amorphous In-Ga-Zn oxide (In:Ga:Zn = 5:1:6), O atom (bonded to 1 In and 3 Zn; 2.92 Å from the defect) at an O vacancy with one H 2.6 Å away (charge -1; as H on metal; the missing O was bonded to 2 In and 2 Zn; the metals nearest to the vacant site are In at 1.6 Å, In at 1.9 Å, Zn at 2.6 Å, Zn at 2.7 Å and Zn at 2.9 Å) by r2SCAN (remark: such values missed their lab check; a learned potential made the glass; it may ionize in a larger cell; metals trap two of the electrons, and in HSE06 such forms are almost never as stable as charge +1) → ¹⁷O quadrupole coupling constant (C_Q) -1.83 MHz, EFG asymmetry parameter η 0.86
amorphous In-Ga-Zn oxide (In:Ga:Zn = 2:1:3), O atom (bonded to 2 In and 2 Zn; 3.35 Å from the defect) at an O vacancy (charge +2; the missing O was bonded to 3 In and 1 Zn; nearest metals In at 2.3 Å, In at 2.3 Å, In at 2.4 Å, Zn at 2.8 Å and Zn at 3.3 Å) by LAK on r2SCAN geometries (remark: such values missed their lab check; a learned potential made the glass) → ¹⁷O quadrupole coupling constant (C_Q) 2.78 MHz
amorphous In-Ga oxide (In:Ga = 2:1), O atom (neighbours Ga at 2.00 Å (which has 4 O), Ga at 2.01 Å (6 O), In at 2.18 Å (5 O), In at 2.22 Å (5 O); 2.34 Å from the defect) at interstitial H (charge -1; as H on metal; nearest metals Ga at 1.8 Å, In at 1.9 Å, Ga at 2.5 Å, Ga at 2.9 Å and Ga at 3.1 Å) by r2SCAN (remark: such values missed their lab check; a learned potential made the glass; usually not the lowest form at this charge) → ¹⁷O quadrupole coupling constant (C_Q) 1.93 MHz, EFG asymmetry parameter η 0.51
amorphous In-Ga-Zn oxide (In:Ga:Zn = 1:3:6), O atom (bonded to 1 In and 3 Zn; 3.40 Å from the defect) at an O vacancy (charge 0; the missing O was bonded to 4 Zn; nearest metals Zn at 1.6 Å, Zn at 1.8 Å, Zn at 1.9 Å, Zn at 2.6 Å and Ga at 3.5 Å) by LAK on r2SCAN geometries (remark: such values missed their lab check; a learned potential made the glass) → ¹⁷O quadrupole coupling constant (C_Q) 1.64 MHz
amorphous indium gallium oxide with an atomic In:Ga ratio of 1:1, O atom (bonded to 4 In; to 3 In without the defect; 3.18 Å from the defect) at an O vacancy (charge 0; the missing O was bonded to 1 In and 2 Ga; nearest metals Ga at 1.5 Å, Ga at 1.7 Å, In at 2.3 Å, In at 3.5 Å and In at 3.6 Å) by HSE06 on r2SCAN geometries (remark: such values missed their lab check; a learned potential made the glass) → ¹⁷O quadrupole coupling constant (C_Q) 4.36 MHz
amorphous gallium zinc oxide with an atomic Ga:Zn ratio of 1:2, O atom (bonded to 3 Zn; 3.69 Å from the defect) at an O vacancy (charge 0; the missing O was bonded to 2 Ga and 1 Zn; nearest metals Zn at 1.5 Å, Ga at 1.9 Å, Ga at 2.4 Å, Ga at 2.9 Å and Zn at 3.2 Å) by r2SCAN (remark: such values missed their lab check; a learned potential made the glass; includes a lasting rearrangement of the glass) → ¹⁷O quadrupole coupling constant (C_Q) 4.94 MHz, EFG asymmetry parameter η 0.17
amorphous indium gallium oxide with an atomic In:Ga ratio of 1:5, O atom (bonded to 1 In and 2 Ga; 3.36 Å from the defect) at interstitial H (charge -1; as a hydroxyl; nearest metals Ga at 2.6 Å, Ga at 2.6 Å, Ga at 2.8 Å, Ga at 2.8 Å and In at 3.0 Å) by LAK on r2SCAN geometries (remark: such values missed their lab check; a learned potential made the glass; the structure isn't a minimum in HSE06; metals trap two of the electrons, and in HSE06 such forms are almost never as stable as charge +1; includes a lasting rearrangement of the glass) → ¹⁷O quadrupole coupling constant (C_Q) 4.07 MHz
amorphous In-Ga-Zn oxide (In:Ga:Zn = 1:4:1), O atom (bonded to 2 In and 1 Ga at 1.87 to 2.15 Å), defect-free, quenched sample 5 by HSE06 on r2SCAN geometries (remark: such values missed their lab check; a learned potential made the glass) → ¹⁷O quadrupole coupling constant (C_Q) 7.14 MHz
amorphous In-Ga oxide (In:Ga = 1:2), O atom (bonded to 3 Ga; 3.90 Å from the defect) at interstitial H (charge -1; as a hydroxyl; nearest metals Ga at 2.4 Å, In at 2.7 Å, Ga at 2.8 Å, Ga at 3.1 Å and Ga at 3.2 Å) by HSE06 on r2SCAN geometries (remark: such values missed their lab check; a learned potential made the glass; metals trap two of the electrons, and in HSE06 such forms are almost never as stable as charge +1; includes a lasting rearrangement of the glass) → ¹⁷O quadrupole coupling constant (C_Q) 3.75 MHz
amorphous In-Ga-Zn-O (In:Ga:Zn = 10:1:1), O atom (bonded to 2 In and 1 Ga at 1.85 to 2.13 Å), melt-quench model no. 6, without defects by HSE06 on r2SCAN geometries (remark: such values missed their lab check; a learned potential made the glass) → ¹⁷O quadrupole coupling constant (C_Q) 5.09 MHz
amorphous In-Ga-Zn-O (In:Ga:Zn = 2:3:1), O atom (bonded to 2 In, 1 Ga and 1 Zn; 3.39 Å from the defect) at interstitial H (charge -1; as H on metal; nearest metals Zn at 1.6 Å, Ga at 1.7 Å, Ga at 3.2 Å, Ga at 3.5 Å and Zn at 3.6 Å) by r2SCAN (remark: such values missed their lab check; a learned potential made the glass; usually not the lowest form at this charge) → ¹⁷O quadrupole coupling constant (C_Q) 2.85 MHz, EFG asymmetry parameter η 0.89
melt-quenched amorphous InGaZnO4 (quench rate 3 K/ps), O atom (neighbours Zn at 1.89 Å (which has 4 O), Zn at 1.95 Å (5 O), Zn at 2.05 Å (3 O), In at 2.11 Å (4 O); 2.52 Å from the defect) at an O vacancy holding one H (charge +1; as H on metal; the missing O was bonded to 2 In and 2 Zn; nearest metals Zn at 1.9 Å, In at 2.0 Å, Zn at 2.3 Å, In at 2.4 Å and Ga at 3.4 Å) by r2SCAN (remark: such values missed their lab check; a learned potential made the glass) → ¹⁷O quadrupole coupling constant (C_Q) -3.30 MHz, EFG asymmetry parameter η 0.77
amorphous In-Ga-Zn-O (In:Ga:Zn = 2:1:2), O atom (bonded to 3 In and 1 Zn at 1.96 to 2.63 Å), melt-quench model no. 6, without defects by r2SCAN (remark: such values missed their lab check; a learned potential made the glass) → ¹⁷O quadrupole coupling constant (C_Q) 5.02 MHz, EFG asymmetry parameter η 0.40
amorphous In-Ga-Zn-O (In:Ga:Zn = 5:1:3), O atom (bonded to 3 In; 3.43 Å from the defect) at an O vacancy holding two H (charge +2; as one H on metal and a hydroxyl; the missing O was bonded to 2 In, 1 Ga and 1 Zn; nearest metals In at 2.2 Å, Zn at 2.2 Å, In at 2.3 Å, Ga at 2.3 Å and In at 3.4 Å) by LAK on r2SCAN geometries (remark: such values missed their lab check; a learned potential made the glass) → ¹⁷O quadrupole coupling constant (C_Q) 3.92 MHz
amorphous In-Zn oxide (In:Zn = 2:1), O atom (bonded to 2 In and 1 Zn at 2.03 to 2.13 Å), defect-free, quenched sample 8 by HSE06 on r2SCAN geometries (remark: such values missed their lab check; a learned potential made the glass) → ¹⁷O quadrupole coupling constant (C_Q) -4.83 MHz
amorphous In-Ga-Zn oxide (In:Ga:Zn = 1:1:2), O atom (bonded to 1 In, 1 Ga and 2 Zn; to 1 In, 1 Ga and 1 Zn without the defect; 2.77 Å from the defect) at an O vacancy with one H 2.1 Å away (charge -1; as H on metal; the missing O was bonded to 2 Ga and 1 Zn; the metals nearest to the vacant site are Ga at 1.4 Å, Ga at 1.4 Å, Zn at 2.1 Å, In at 3.1 Å and Zn at 3.1 Å) by HSE06 on r2SCAN geometries (remark: such values missed their lab check; a learned potential made the glass; metals trap two of the electrons, and in HSE06 such forms are almost never as stable as charge +1) → ¹⁷O quadrupole coupling constant (C_Q) 2.61 MHz
amorphous In2O3, O atom (neighbours In at 2.11 Å (which has 5 O), In at 2.14 Å (5 O), In at 2.33 Å (6 O), In at 2.39 Å (6 O); 2.53 Å from the defect) at an O vacancy (charge +2; the missing O was bonded to 3 In; nearest metals In at 2.3 Å, In at 2.3 Å, In at 2.6 Å, In at 3.0 Å and In at 3.5 Å) by r2SCAN (remark: such values missed their lab check; a learned potential made the glass; includes a lasting rearrangement of the glass) → ¹⁷O quadrupole coupling constant (C_Q) 4.08 MHz, EFG asymmetry parameter η 0.35
amorphous In-Zn oxide (In:Zn = 1:2), O atom (bonded to 1 In and 3 Zn; 2.86 Å from the defect) at an O vacancy (charge 0; the missing O was bonded to 2 In and 2 Zn; nearest metals Zn at 1.5 Å, Zn at 1.6 Å, In at 2.3 Å, In at 2.6 Å and Zn at 2.9 Å) by LAK on r2SCAN geometries (remark: such values missed their lab check; a learned potential made the glass) → ¹⁷O quadrupole coupling constant (C_Q) -2.30 MHz
amorphous gallium zinc oxide with an atomic Ga:Zn ratio of 5:1, O atom (bonded to 2 Ga and 1 Zn; 3.92 Å from the defect) at an O vacancy (charge 0; the missing O was bonded to 3 Ga; nearest metals Ga at 1.5 Å, Ga at 1.7 Å, Ga at 2.4 Å, Ga at 3.1 Å and Ga at 3.4 Å) by r2SCAN (remark: such values missed their lab check; a learned potential made the glass) → ¹⁷O quadrupole coupling constant (C_Q) 5.16 MHz, EFG asymmetry parameter η 0.21
amorphous indium zinc oxide with an atomic In:Zn ratio of 1:5, O atom (bonded to 2 In and 2 Zn; 3.29 Å from the defect) at an O vacancy holding one H (charge +1; as H on metal; the missing O was bonded to 2 In and 2 Zn; nearest metals Zn at 1.9 Å, In at 2.2 Å, In at 2.4 Å, Zn at 2.7 Å and Zn at 3.6 Å) by HSE06 on r2SCAN geometries (remark: such values missed their lab check; a learned potential made the glass) → ¹⁷O quadrupole coupling constant (C_Q) 4.42 MHz
amorphous In-Ga-Zn-O (In:Ga:Zn = 1:1:4), O atom (bonded to 2 Ga and 1 Zn; 2.82 Å from the defect) at an O vacancy holding two H (charge 0; as two H on metals; the missing O was bonded to 1 In, 1 Ga and 2 Zn; nearest metals Ga at 1.8 Å, Zn at 2.1 Å, In at 2.4 Å, Zn at 2.6 Å and Ga at 3.3 Å) by r2SCAN (remark: such values missed their lab check; a learned potential made the glass) → ¹⁷O quadrupole coupling constant (C_Q) 4.16 MHz, EFG asymmetry parameter η 0.79
Ga2O3 (amorphous), O atom (bonded to 3 Ga; 3.64 Å from the defect) at an O vacancy (charge +2; the missing O was bonded to 3 Ga; nearest metals Ga at 2.1 Å, Ga at 2.1 Å, Ga at 2.2 Å, Ga at 3.1 Å and Ga at 3.1 Å) by LAK on r2SCAN geometries (remark: such values missed their lab check; a learned potential made the glass) → ¹⁷O quadrupole coupling constant (C_Q) 4.88 MHz
amorphous In-Zn oxide (In:Zn = 5:1), O atom (bonded to 2 In and 2 Zn at 2.01 to 2.09 Å), defect-free, quenched sample 3 by r2SCAN (remark: such values missed their lab check; a learned potential made the glass) → ¹⁷O quadrupole coupling constant (C_Q) 3.15 MHz, EFG asymmetry parameter η 0.20
amorphous gallium zinc oxide with an atomic Ga:Zn ratio of 1:1, O atom (bonded to 1 Ga and 2 Zn at 1.83 to 1.99 Å), melt-quench model no. 6, without defects by r2SCAN (remark: such values missed their lab check; a learned potential made the glass; the sign means little, as η is near 1) → ¹⁷O quadrupole coupling constant (C_Q) 3.99 MHz, EFG asymmetry parameter η 0.98